1. In₂Ga₂STe₃ (space group P3m1): HSE06+D3(BJ) theoretical band gap 0.9 eV
2. HfSiC₂ (space group P6₃mc), at 7.5 GPa: r2SCAN meta-GGA theoretical band gap 1.3 eV
3. Ga₃InAsSb₂P (space group Pm): r2SCAN meta-GGA theoretical band gap 0.3 eV
4. Ta₃Al₂Si₄ (space group C2), fixed Mo₃Al₂Si₄ cell: vdW-DF3-opt1 theoretical band gap 0.0 eV
5. ordered Al₀.₅Ga₀.₅Te (space group Cm): HSE06+D3(BJ) theoretical band gap 2.0 eV
6. Y₂Ni₂Sn (space group Immm): AM05 theoretical band gap 0.0 eV
7. Mg₂Pb₂SSe₃ (space group P3m1), fixed Mg₂Cd₂SSe₃ cell: HSE06 hybrid DFT theoretical band gap 1.7 eV
8. RbLiZnSe₂ (space group I4̄m2): SCAN0 theoretical band gap 3.9 eV
9. SrCaPt₂Zn (space group Imm2): GGA-PBEsol theoretical band gap 0.0 eV
10. TiNiCoAl (space group F4̄3m): PBEsol+DMFT theoretical band gap 0.0 eV
11. Ba₃STe₂ (space group P3̄m1): r2SCAN meta-GGA theoretical band gap 2.0 eV
12. W2VSi6 (space group C222): HSE06 hybrid DFT theoretical band gap 0.0 eV
13. RuCo8 (space group I4/mmm): PBEsol+SOC theoretical band gap 0.0 eV
14. ordered Sc₀.₈Al₀.₂N (space group Immm): HSE06 hybrid DFT theoretical band gap 1.2 eV
15. CsKSbH (space group P3m1): HSE06 hybrid DFT theoretical band gap 1.6 eV
16. FeCo₄Mn (space group P6/mmm), ε_[0001] = +2.4%, uniaxial: r2SCAN meta-GGA (remark: doubtful) theoretical band gap 0.0 eV
17. Y₂ScPt₆Pd₃ (space group C2/m), +1.5% (010) biaxial strain: r²SCAN+SOC theoretical band gap 0.0 eV
18. ordered TlI₀.₅Cl₀.₅ (space group Amm2): RS-DDH theoretical band gap 2.6 eV
19. Mg₂Zn₃S₂Te₃ (space group Imm2): evGW0@r²SCAN theoretical band gap 2.5 eV
20. Li₅HF₄ (space group R3̄m): RS-DDH theoretical band gap 8.7 eV
21. Sr₂CuO₂F (space group R3̄m): WC theoretical band gap 2.0 eV
22. lithium orthoniobate (space group I4/mmm), at 6 GPa: r²SCAN+SOC theoretical band gap 1.6 eV
23. MgRhPtAu (space group Pmmm): SCAN theoretical band gap 0.0 eV
24. Nb₃Ru₄Cu (space group I4/mmm), -2.4% (001) biaxial strain: HSE06 hybrid DFT theoretical band gap 0.0 eV